According to r2SCAN, a Cd substitutional on Ga (Cd_Ga) in luzonite Ga0.75Al0.25As in P-43m (ordered phase of the alloy) has a cadmium Bader net charge at a total defect charge of -1 of 0.52 e.
According to r2SCAN, a Cd substitutional on Zn (Cd_Zn) in dizinc stannate in P4_122 (4c Wyckoff site, 4 O neighbors, mean distance 1.99 Å) has a cadmium Bader net charge at a total defect charge of 0 of 1.30 e.